With PBE+D3, we obtain for a sheet of SnGeSe4 [C2/m] (1 layer) an E_vac − E_VBM of 5.7 eV.
Calculations on the (11-20) surface of CdPbSeTe [P3m1] (6.9 Å film) with DFT-PBE yield an E_vac − E_VBM of 4.8 eV.
Calculations on the (010) surface plane of SiO2 [Cc] (slab thickness = 4.4 Å) with RPBE yield an E_vac − E_VBM of 7.9 eV. When SiO2 (amorphous) is measured, the ionisation energy is 9.4 eV.
With DFT-PBE, we obtain for the (11-20) surface plane of 2H-SiC (H-passivated thin film, t = 7.7 Å) an E_vac − E_VBM of 5.2 eV.
Calculations on the (11-20) surface of wurtzite GaN [P63mc] (14.3 Å film) with DFT-PBEsol yield an E_vac − E_VBM of 5.9 eV. When GaN (P63mc) is measured, the ionisation energy is 7.5 eV (p-type; sum of electron affinity and band gap).
With BLYP, we obtain for the (010) surface plane of MgV2O6 [C2/m] (slab thickness = 6.9 Å) an E_vac − E_VBM of 7.3 eV.
Calculations on the (010) surface plane of ordered Ga0.5Al0.5As0.5Sb0.5 [Cm] (slab thickness = 4.2 Å) with HSE06@PBE yield an E_vac − E_VBM of 5.7 eV.
With DFT-PBE, we obtain for the (11-20) surface plane of InAl2P3 [P3m1] (slab thickness = 4.0 Å) an E_vac − E_VBM of 5.8 eV.
With DFT-r2SCAN, we obtain for the (11-20) surface plane of CuPt-ordered In0.5Ga0.5P (slab thickness = 10.0 Å) an E_vac − E_VBM of 5.5 eV.
Calculations on a two-dimensional crystal of CdSbSe3 with DFT-PBEsol yield an E_vac − E_VBM of 5.7 eV.
Calculations on the (110) surface of anatase-type ZrO2 [I41/amd] (4.2 Å film) with HSE06@PBE yield an E_vac − E_VBM of 6.5 eV.
Calculations on the (11-20) surface plane of Cd2PI [P3m1] (slab thickness = 10.9 Å) with PBEsol+D3 yield an E_vac − E_VBM of 5.0 eV.
Calculations on the (11-20) surface plane of NaSbTe2 [R-3m] (slab thickness = 6.5 Å) with PBE0@PBE yield an E_vac − E_VBM of 4.8 eV.
With DFT-PBE, we obtain for the (0001) surface plane of beta-Si3N4 [P6_3/m] (slab thickness = 7.3 Å) an E_vac − E_VBM of 5.6 eV.
With WC, we obtain for the (10-10) surface plane of NaSrAs [P-62m] (slab thickness = 20.2 Å) an E_vac − E_VBM of 2.2 eV.
With DFT (LDA), we obtain for a two-dimensional crystal of AlBCO [P3m1] (layer number N = 1) (remark: doubtful) an E_vac − E_VBM of 4.7 eV.